First-principles data

r2SCAN meta-GGA gives the C-Cu pair (C_O–Cu_i) in monoclinic HfO2 (net charge -1, at the O lattice position having 4 Hf atoms 2.14 to 2.25 Å away) (remark: such values missed their lab check, which had only other elements; the frozen core may make Hf's shifts 10 to 20% too large) an initial-state Hf 4f BE shift vs. pristine bulk (one atom at 2.2 Å from the defect center, lower-valued of 2 distinct environments there) of -0.86 eV, a Hf 4f BE(defective) − BE(pristine), initial state only, single atom, higher-valued of 2 kinds of site at 2.2 Å from the defect centre of -0.58 eV, a defect-induced change in the 4f binding energy of one hafnium atom 2.3 Å from the center of the defect (initial-state model, relative to the perfect crystal) of -0.76 eV, a defect-induced change in the 4f binding energy of one hafnium atom 3.1 Å from the center of the defect (initial-state model, relative to the perfect crystal) of -0.74 eV, a defect-induced change in the 4f binding energy of one hafnium atom 3.3 Å from the center of the defect (initial-state model, relative to the perfect crystal) of -0.08 eV and a defect-induced change in the 4f binding energy of one hafnium atom 3.6 Å from the center of the defect (initial-state model, relative to the perfect crystal) of -0.03 eV.